First-principles data

| formula | symmetry | system | theory | result |
|---|---|---|---|---|
| Hf$_6$CN$_2$(11$\bar{2}$0) surface | #162 | 8.3-Å-thick slab | PET-OMAD-S (machine-learned potential) | surface energy σ 2.28 J/m2 |
| Cd2HgS2Te | Imm2 | - | PET-MAD-S 1.6 (machine-learned potential) | E$_{form}$ -0.56 eV per atom |